Computed values

DFT (r2SCAN) gives Ti4Al2ON (P-3m1) a bulk elastic modulus of 167 GPa.
DFT (r2SCAN) gives Y₂PdGeSi (C2/m, monoclinic) a bulk elastic modulus of 103 GPa.